DFT results

DFT (r2SCAN) predicts that V_O + F near the interface of a-ZrO2 on a-Al2O3 (within non-crystalline Al2O3, 0.1 Å from interface no. 1) (remark: one site in one model; the glass itself may hold the carrier; the defect moves or rebonds away from this site; includes a wider rearrangement of the stack; the same calculation in HSE06 missed its lab check) has a transition level above valence band of amorphous ZrO2 (+1/-1) of 3.76 eV.